{"compound": "Ti2CO", "space_group": "R-3m", "system": "(11-20) surface plane, 6.0 Å thick layer", "method": "PBEsol", "mean NN distance [Å]": 2.025, "distance between the top and bottom atomic planes of the slab [Å]": 4.601, "shortest interatomic distance [Å]": 1.989}
{"compound": "RhAl3 intermetallic", "space_group": "Pm-3m", "system": "(111) surface plane, 13.3 Å thick layer", "method": "PBEsol", "mean NN distance [Å]": 2.625, "distance between the top and bottom atomic planes of the slab [Å]": 11.36, "shortest interatomic distance [Å]": 2.580}
{"compound": "NiAg3 intermetallic", "space_group": "Pm-3m", "system": "(111) surface plane, 9.2 Å thick layer", "method": "PBE", "mean NN distance [Å]": 2.747, "distance between the top and bottom atomic planes of the slab [Å]": 6.987, "shortest interatomic distance [Å]": 2.690}
{"compound": "MoP4 (molybdenum phosphide)", "space_group": "C2/c", "system": "(001) surface plane, 10.8 Å thick layer", "method": "PBEsol", "mean NN distance [Å]": 2.225, "distance between the top and bottom atomic planes of the slab [Å]": 9.126, "shortest interatomic distance [Å]": 2.186}
{"compound": "PtNi2 intermetallic", "space_group": "P2/m", "system": "(001) surface plane, 18.8 Å thick layer", "method": "PBEsol", "mean NN distance [Å]": 2.506, "distance between the top and bottom atomic planes of the slab [Å]": 16.65, "shortest interatomic distance [Å]": 2.473}
{"compound": "Ga2AsBi", "space_group": "R3m", "system": "(11-20) surface, 4.2 Å film", "method": "PBEsol", "mean NN distance [Å]": 2.498, "distance between the top and bottom atomic planes of the slab [Å]": 3.079, "shortest interatomic distance [Å]": 2.425}
{"compound": "LiCl (lithium chloride)", "space_group": "P63mc", "system": "(10-10) surface plane, 10.2 Å thick layer", "method": "PBE", "mean NN distance [Å]": 2.324, "distance between the top and bottom atomic planes of the slab [Å]": 8.085, "shortest interatomic distance [Å]": 2.259}
{"compound": "BaPCl", "space_group": "Cc", "system": "(010) surface plane, 4.7 Å thick layer", "method": "PBEsol", "mean NN distance [Å]": 2.521, "distance between the top and bottom atomic planes of the slab [Å]": 3.086, "shortest interatomic distance [Å]": 2.217}
{"compound": "LaCu2", "space_group": "P6/mmm", "system": "(11-20) surface, 10.7 Å film", "method": "PBEsol", "mean NN distance [Å]": 2.634, "distance between the top and bottom atomic planes of the slab [Å]": 8.437, "shortest interatomic distance [Å]": 2.421}
{"compound": "SnGeS2Se2", "space_group": "P2/m", "system": "sheet, 1 layer", "method": "PBE+D3(BJ)", "mean NN distance [Å]": 2.524, "thickness between the outermost atoms [Å]": 3.213, "length of lattice vector a [Å]": 3.623, "lattice parameter b [Å]": 6.274}
{"compound": "MgV2O6 (magnesium vanadium oxide)", "space_group": "C2/m", "system": "(110) surface plane, 6.5 Å thick layer", "method": "PBEsol", "mean NN distance [Å]": 1.711, "distance between the top and bottom atomic planes of the slab [Å]": 5.134, "shortest interatomic distance [Å]": 1.629}
{"compound": "PdNi intermetallic", "space_group": "R-3m", "system": "(10-10) surface plane, 5.3 Å thick layer", "method": "LDA", "mean NN distance [Å]": 2.451, "distance between the top and bottom atomic planes of the slab [Å]": 4.562, "shortest interatomic distance [Å]": 2.362}
{"compound": "alpha-Ga2O3", "space_group": "R-3c", "system": "(0001) surface plane, 9.0 Å thick layer", "method": "PBEsol", "mean NN distance [Å]": 1.881, "distance between the top and bottom atomic planes of the slab [Å]": 6.842, "shortest interatomic distance [Å]": 1.782}
{"compound": "awaruite (Ni3Fe)", "system": "(111) surface plane, 10.2 Å thick layer", "method": "PBE", "mean NN distance [Å]": 2.469, "distance between the top and bottom atomic planes of the slab [Å]": 8.124, "shortest interatomic distance [Å]": 2.440}
{"compound": "ZrN (zirconium nitride)", "space_group": "P63/mmc", "system": "(10-10) surface plane, 13.8 Å thick layer", "method": "PBE", "mean NN distance [Å]": 2.264, "distance between the top and bottom atomic planes of the slab [Å]": 12.46, "shortest interatomic distance [Å]": 2.208}
{"compound": "WP2 (tungsten phosphide)", "space_group": "C2/m", "system": "(100) surface plane, 11.1 Å thick layer", "method": "PBEsol", "mean NN distance [Å]": 2.405, "distance between the top and bottom atomic planes of the slab [Å]": 9.435, "shortest interatomic distance [Å]": 2.239}
{"compound": "ordered GaTe0.5Se0.5", "space_group": "R3m", "system": "isolated sheet, layer count 1", "method": "PBE+D3(BJ)", "mean NN distance [Å]": 2.519, "thickness between the outermost atoms [Å]": 4.919, "length of lattice vector a [Å]": 3.933}
{"compound": "eta-AuSn4", "space_group": "Ccce", "system": "(001) surface plane, 10.0 Å thick layer", "method": "PBE", "mean NN distance [Å]": 2.824, "distance between the top and bottom atomic planes of the slab [Å]": 8.921, "shortest interatomic distance [Å]": 2.766}
{"compound": "NaBiO2 (sodium bismuth oxide)", "space_group": "C2/c", "system": "(001) surface plane, 9.6 Å thick layer", "method": "PBE", "mean NN distance [Å]": 2.186, "distance between the top and bottom atomic planes of the slab [Å]": 7.412, "shortest interatomic distance [Å]": 2.051}
{"compound": "B3Al2As5", "space_group": "C2", "system": "(100) surface plane, 12.4 Å thick layer", "method": "r2SCAN", "mean NN distance [Å]": 2.171, "distance between the top and bottom atomic planes of the slab [Å]": 11.93, "shortest interatomic distance [Å]": 2.003}
{"compound": "Zr2BC", "space_group": "R-3m", "system": "(10-10) surface, 5.8 Å film", "method": "PBE", "mean NN distance [Å]": 2.225, "distance between the top and bottom atomic planes of the slab [Å]": 4.625, "shortest interatomic distance [Å]": 2.133}
{"compound": "Ni2CuZn3 intermetallic", "space_group": "P4/mmm", "system": "(110) surface plane, 3.8 Å thick layer", "method": "PBEsol", "mean NN distance [Å]": 2.430, "distance between the top and bottom atomic planes of the slab [Å]": 2.409, "shortest interatomic distance [Å]": 2.401}
{"compound": "LaYSc2O6 (lanthanum yttrium scandium oxide)", "space_group": "Cm", "system": "(010) surface plane, 3.4 Å thick layer", "method": "LDA", "mean NN distance [Å]": 2.002, "distance between the top and bottom atomic planes of the slab [Å]": 2.799, "shortest interatomic distance [Å]": 1.921}
{"compound": "Sn2AsBr", "space_group": "Pmn21", "system": "isolated sheet, layer count 1", "method": "rev-vdW-DF2", "mean NN distance [Å]": 2.771, "thickness between the outermost atoms [Å]": 9.254, "length of lattice vector a [Å]": 4.171, "lattice parameter b [Å]": 4.903}